amorphous Ni36Al54N10, melt-quenched, atoms at rest by r²SCAN + Kubo-Greenwood on PBEsol geometries (remark: this method missed its lab check on glasses; a learned potential made the glass) => ρ_res 195 μΩ cm
InN in the P63mc structure containing 8.9×10²⁰ tin impurities per cubic centimeter on 2.78% of the indium lattice positions, periodic dopants in charge state q = 0, undoped lattice parameters from r2SCAN, w/o SOC by r2SCAN meta-GGA (remark: not checked against measurements) => ΔEV on doping (host-core aligned) -0.034 eV, spectral weight retained by the valence band edge 96 %, percentage contribution of tin to the valence band maximum (VBM) 0.2 %
a-InGaO (In:Ga = 1:2), O atom (bonded to 1 In and 2 Ga; 2.76 Å from the defect) at interstitial H (charge -1; as H on metal; nearest metals Ga at 1.5 Å, In at 2.7 Å, Ga at 2.8 Å, Ga at 3.5 Å and Ga at 3.6 Å) by r2SCAN meta-GGA (remark: such values missed their lab check; a learned potential made the glass; usually not the lowest form at this charge; includes a lasting rearrangement of the glass) => oxygen-17 quadrupolar coupling C_Q 6.39 MHz, asymmetry parameter of the nuclear quadrupole interaction 0.44
m-HfO2, H interstitial neighboring Nb replacing Hf, net magnetization 0 μB (q = 0), 1 μB (q = -1) by DD-r²SCAN (remark: such barriers missed their lab check, and real ones can be far lower) => electron capture barrier from Marcus theory (initial charge state 0) 0.26 eV